Computed values

Formula; Symmetry; Case; Theory; Cleaving energy [J m-2]
monoclinic ordered BiSbS₁.₅Te₁.₅; C2/m; freestanding sheet, 1 monolayer; PBE+D3(BJ); 0.4
monoclinic silver tetrachloroaluminate; C2/m; freestanding sheet, layer count 2; PBE+D3(BJ); 0.2
monoclinic HfSSe; P2/m; freestanding sheet, 1 monolayer; PBE+D3(BJ); 0.4
monoclinic MoReS₄; Cm; freestanding sheet, 1 monolayer; DFT-LDA; 0.4